DFT results

| Compound | System | Theory | Remark | Φ(with adsorbate) − Φ(without adsorbate) [eV] |
|---|---|---|---|---|
| Si2H6 adsorbed on the clean Pd(111) surface | coverage 0.95 per nm², reacted: split into 2 × SiH (on Pd) and 4 × H (on Pd), 4 Si-H and 1 Si-Si bonds opened | r2SCAN+rVV10 | - | -0.46 |
| NF3 adsorbed on bare Al(111) | coverage 0.91 per nm², intact | r2SCAN+rVV10 | at best metastable, as a reacted form is lower in r2SCAN+rVV10 | -0.13 |